## niobium diphosphide in C2/m, biaxially strained by -3% in the (010) plane
DFT-r2SCAN results
largest Nb–ligand distance in the first coordination shell: 3.364 Å
lattice strain perpendicular to the (010) planes: 2.163 %

## MgSn2Se3 in C2/m, ordered variant in Imm2
RPA@r2SCAN results
ΔE relative to the Immm configuration: -0.022 meV/atom

## Ag3Cu2NiSn2 in R3m
SevenNet-l3i5 (machine-learned potential) results
average volume per atom: 16.8 Å³ per atom

## Cs2NaLaF6 in I4/m, at the lattice parameters of Rb2NaLaF6
DFT-PBEsol results
calculated min. direct gap: 7.157 eV

## Ti5Ru3 in Im-3m
PET-OMat-S (machine-learned potential) results
formation energy from the elements: -0.54 eV per atom

## Cr7Pb in I4/mmm, at the lattice parameters of Cr7Ga
DFT-PBEsol results
remark: doubtful
net magnetic moment μ: 0.11 Bohr magnetons per atom

## InAsS2 in C2/m
DFT-r2SCAN results
mean bond length between the As site and its 2 nearest neighbours: 2.418 Å

## InAlB2As4 in I-42m
LAK results
directional harmonic mean hole mass ⟨1/m_h*⟩⁻¹: 0.200 mₑ

## SbSe2 in C2/m, starting from the C2 structure
HSE06+D3(BJ) results
calculated bandgap: 1.20 eV

## Ti2Fe2Ir4CoNi3Ga4 in Fmm2
DFT-r2SCAN results
remark: doubtful: it includes the strain energy of another functional's geometry
formation energy from the elements: -0.51 eV per atom

## LuGaO3 in C2/m
DFT-PBEsol results
formation energy from the elements: -2.69 eV per atom

## Hf2PdNiSi4 in Pm
DFT-HSE06 results
calculated bandgap: 0.00 eV

## SbGa3P2As2 in R3m
PET-OMAD-S (machine-learned potential) results
remark: without LO-TO splitting
ω_max(Γ): 347 cm-1

## Cd3Mg5Te8 in R3m
BEEF-vdW results
remark: doubtful: it includes the strain energy of another functional's geometry
formation energy from the elements: -0.72 eV per atom

## C6H6BrN in P21/m, under 1.5 GPa pressure
PET-OMAD-S+D3(BJ) (machine-learned potential) results
remark: without LO-TO splitting
ω_max(Γ): 3120 cm-1

## AlGaN2 in P3m1
DFT-PBEsol results
electron effective mass: 0.23 mₑ

## C4H5BrN2O in P-1, under 1 GPa pressure
r2SCAN+D4 results
directional harmonic mean hole mass ⟨1/m_h*⟩⁻¹: 2.850 mₑ

## Ca2Cu3AlSn4 in P-4m2
DFT-r2SCAN results
formation energy from the elements: -0.34 eV per atom

## In3AlAs2Sb2 in P-4m2, uniaxial [100] strain of +1.2%
DFT-r2SCAN results
calculated min. direct gap: 0.235 eV

## KCuF6 in R-3
B1WC results
average volume per atom: 14.1 Å³ per atom

## KLaHf2O6 in P4/mmm
DFT-r2SCAN results
G_VRH: 101.6 GPa
isotropic Young's modulus in the Voigt–Reuss–Hill (VRH) scheme: 257.2 GPa
elastic stiffness c11: 349.9 GPa
elastic stiffness c12: 76.54 GPa
elastic stiffness c13: 105.0 GPa

## Cu2GaAlSe4 in C2
DFT-r2SCAN results
calculated density: 5.158 g/cc
mean NN distance: 2.410 Å

## Cu2CdSnS2Se2 in P1, P1 ordering, 50% unlike pairs
DFT-PBEsol results
average volume per atom: 22.3 Å³ per atom

## Nb5MoSn2 in P-4m2
DFT-HSE06 results
remark: doubtful: it includes the strain energy of another functional's geometry
formation energy from the elements: -0.26 eV per atom